α-cristobalite SiO2(101) at a hydroxyl coverage of 4.9 nm⁻² (one OH per silanol Si), reaction O-Ti(C5Me5)(OMe)2* + H2O → O-Ti(C5Me5)(OH)(OMe)* + MeOH (co-reactant's ligand exchange; following O-H* + Ti(C5Me5)(OMe)3 → O-Ti(C5Me5)(OMe)2* + MeOH; the grafted Ti is bonded to one O of the surface), cell area 1.63 nm²
functional: RPBE//r2SCAN+rVV10
remark: not checked against measurements
initial-state adsorption energy ΔE_ads (negative if energetically favourable): -0.29 eV
overall reaction energy ΔE (isolated reactants → isolated products): 0.02 eV
net energy change from isolated reactants to isolated products at the most favorable site examined: -0.14 eV
ΔE_rxn from separated reactants to products still adsorbed on the surface: 0.69 eV
energy required to desorb the gaseous product: -0.67 eV

hydrogen-passivated Si(100)-2×1 surface with one hydrogen atom on each dimer atom, etch step (*Si)2(*SiH)Si• + BCl3(g) → (*Si)2(*SiH)SiCl + BCl2(g) (the dangling bond taking Cl from BCl3), cell area 1.18 nm²
functional: RPBE//r2SCAN+rVV10
remark: not checked against measurements
binding energy of the reactant to the surface (negative if bound): 0.28 eV
overall reaction energy (isolated reactants to isolated products): 0.92 eV
E(adsorbed products) − E(separated reactants): 1.06 eV
E_des of the gaseous product: -0.14 eV

H-Ge(111) surface with each top Ge atom singly terminated, etch step (*Ge)SiHCl2 + HCl(g) → *GeH + SiHCl3(g) (HCl breaking the last Si-Ge back bond), cell area 1.25 nm²
functional: rev-vdW-DF2//r2SCAN+rVV10
remark: not checked against measurements
binding energy of the reactant to the surface (negative if bound): -0.21 eV
overall reaction energy (isolated reactants to isolated products): -0.36 eV
E(adsorbed products) − E(separated reactants): -0.62 eV
E_des of the gaseous product: 0.27 eV

β-Si3N4 (0001) surface with NH2 and NH densities of 6.0 and 6.0 nm⁻², respectively, reaction N-H* + Cu(hfac)2 → N-Cu(hfac)* + Hhfac (first ligand exchange), 1.50 nm² supercell
functional: rev-vdW-DF2//r2SCAN+rVV10
remark: not checked against measurements
binding energy before reaction (negative if bound): -1.18 eV
reaction energy ΔE, separated reactants → separated products: 0.33 eV
reaction energy for the lowest-energy site found, between separated reactants and separated products: -0.18 eV
reaction energy to the adsorbed product state, referenced to the separated reactants, before desorption: -0.06 eV
ΔE_des of the gaseous product: 0.39 eV

Si0.5Ge0.5(100) fully covered by OH–Si–Ge–H dimers, with the adsorbates on alternating sides of the row, etch step (*Ge)2(*GeH)Si(OH) + HBr(g) → (*Ge)2SiBr(OH) + *GeH2 (HBr breaking the Si-Ge dimer bond), fourfold-coordinated Si, initially 1.66 Å from O and 2.39/2.39/2.46 Å from its Ge neighbors, 2.46 Å bond dissociates, 1.22 nm² simulation cell
functional: RPBE//r2SCAN+rVV10
remark: not checked against measurements; one random arrangement of the alloy
binding energy of the reactant to the surface (negative if bound): -0.08 eV
product energy minus the sum of the isolated reactant energies: -0.28 eV